Simulation summary

La2Cu3Ga (Pmm2) | r2SCAN | optical absorption per unit volume of a small spherical particle in water between 400 and 700 nm: 26 μm²/μm³ | optical absorption per unit volume of a small spherical particle in water between 700 and 1350 nm: 4.4 μm²/μm³